Calculated properties

Calculations on P on the Si site near the interface of SiO2 on Si3N4 (0.9 Å into the amorphous SiO2 from interface 2, at a site bonded to 1 N + 3 O) with HISS (remark: one site in one model; a metastable level in HSE06; the same calculation in HSE06 missed its lab check) yield a transition level above valence band of amorphous Si3N4 (+1/0) of 3.21 eV and a transition level above valence band of amorphous Si3N4 (0/-1) of 2.85 eV.